{"formula": "tetragonal SrCaTi₂N₄", "sg": "P4mm", "xc": "PET-OMat-S (machine-learned potential)", "remark": "without LO-TO splitting", "top optical phonon [cm⁻¹]": 814}
{"formula": "InGaO3", "sg": "Cmc21", "case": "-1.5% uniaxial strain along [100]", "xc": "MACE-MPA-0+D3(BJ) (machine-learned potential)", "remark": "without LO-TO splitting", "top optical phonon [cm⁻¹]": 675}
{"formula": "orthorhombic In₄GaSb₅", "sg": "Imm2", "case": "-2.4% isotropic strain within the (001) plane", "xc": "PET-OMAD-S (machine-learned potential)", "remark": "without LO-TO splitting", "top optical phonon [cm⁻¹]": 206}
{"formula": "WRu2Ni", "sg": "P4/mmm", "case": "+2% uniaxial strain along [001], other dimensions held", "xc": "PBEsol", "remark": "without LO-TO splitting", "top optical phonon [cm⁻¹]": 223}
{"formula": "trigonal Mg₂Cd₂SSe₃", "sg": "P3m1", "xc": "r2SCAN", "remark": "without LO-TO splitting", "top optical phonon [cm⁻¹]": 356}
{"formula": "monoclinic NaGaAs", "sg": "C2/m", "case": "P = 3 GPa", "xc": "PET-MAD-S 1.6 (machine-learned potential)", "remark": "without LO-TO splitting", "top optical phonon [cm⁻¹]": 278}
{"formula": "orthorhombic LaCuZn₂Al", "sg": "Imm2", "xc": "PET-OMat-S (machine-learned potential)", "remark": "without LO-TO splitting", "top optical phonon [cm⁻¹]": 242}
{"formula": "tetragonal LiPbBi", "sg": "P4/nmm", "xc": "PBEsol", "remark": "without LO-TO splitting", "top optical phonon [cm⁻¹]": 276}
{"formula": "tetragonal Ni₂AgAl₃", "sg": "P4/mmm", "xc": "PBEsol", "remark": "without LO-TO splitting", "top optical phonon [cm⁻¹]": 356}
{"formula": "rutile vanadium(IV) oxide", "xc": "HSE06", "remark": "without LO-TO splitting", "top optical phonon [cm⁻¹]": 817, "lab value": "VO2 (low-temperature phase, P21/c): highest zone-centre phonon = 710 cm⁻¹ (infrared-active, E perpendicular to a_m, infrared spectroscopy)"}
{"formula": "hexagonal Hf₂ScN", "sg": "P6₃/mmc", "case": "+2.4% strain applied along the [112̄0] axis", "xc": "PET-OMAD-S (machine-learned potential)", "remark": "without LO-TO splitting", "top optical phonon [cm⁻¹]": 509}
{"formula": "trigonal BaCaCu₂Zn₂", "sg": "P3̄m1", "case": "constrained to the BaCaAg₂Zn₂ lattice", "xc": "PET-MAD-S 1.6 (machine-learned potential)", "remark": "without LO-TO splitting", "top optical phonon [cm⁻¹]": 189}
{"formula": "TaNbAu3", "sg": "Cmcm", "xc": "r2SCAN", "remark": "without LO-TO splitting", "top optical phonon [cm⁻¹]": 194}
{"formula": "YSc5WO12", "sg": "P1", "xc": "r2SCAN", "remark": "without LO-TO splitting", "top optical phonon [cm⁻¹]": 834}
{"formula": "SrBiBO4", "sg": "C2/m", "xc": "SevenNet-l3i5 (machine-learned potential)", "remark": "without LO-TO splitting", "top optical phonon [cm⁻¹]": 1248}
{"formula": "trigonal Te₄As₃PI₄", "sg": "P3m1", "xc": "PET-OMat-S+D3(BJ) (machine-learned potential)", "remark": "without LO-TO splitting", "top optical phonon [cm⁻¹]": 263}
{"formula": "tetragonal LaY₃Ag₂", "sg": "P4/mmm", "xc": "PBEsol", "remark": "without LO-TO splitting", "top optical phonon [cm⁻¹]": 142}
{"formula": "trigonal TiW₂O₈", "sg": "P3̄m1", "xc": "PET-OMat-S+D3(BJ) (machine-learned potential)", "remark": "without LO-TO splitting", "top optical phonon [cm⁻¹]": 1012}
{"formula": "cubic caesium tantalate", "xc": "LDA", "remark": "without LO-TO splitting", "top optical phonon [cm⁻¹]": 430}
{"formula": "MgPt2In", "sg": "P4/mmm", "xc": "SOGGA", "remark": "without LO-TO splitting", "top optical phonon [cm⁻¹]": 292}
{"formula": "tetragonal Mo₂Si", "sg": "I4/mcm", "case": "under +1.8% shear between [100] and [001]", "xc": "PET-OMAD-S (machine-learned potential)", "remark": "without LO-TO splitting", "top optical phonon [cm⁻¹]": 478}
{"formula": "Mg2Zn3Se4Te", "sg": "R3m", "case": "-3.6% uniaxial strain along [1-100]", "xc": "PBEsol", "remark": "without LO-TO splitting", "top optical phonon [cm⁻¹]": 338}
{"formula": "rhombohedral Cd₄HgTe₅", "sg": "R3m", "case": "under +3% shear between [112̄0] and [0001]", "xc": "PBEsol", "remark": "without LO-TO splitting", "top optical phonon [cm⁻¹]": 157}
{"formula": "cubic MoNiAl₂", "sg": "Fm3̄m", "case": "+2% isotropic strain within the (001) plane", "xc": "HSE03", "remark": "without LO-TO splitting", "top optical phonon [cm⁻¹]": 321}